Calculated properties

crystal, symmetry, system, functional, S at carrier concentration 1e+18 cm⁻³ and T = 300 K [μV K⁻¹], S at carrier concentration 1e+19 cm⁻³ and T = 300 K [μV K⁻¹], S at carrier concentration 1e+20 cm⁻³ and T = 300 K [μV K⁻¹], S at carrier concentration 1e+21 cm⁻³ and T = 300 K [μV K⁻¹]
Ag₂InBS₄, I4̄, hole carriers, HSE06+SOC, 587, 390, 206, 84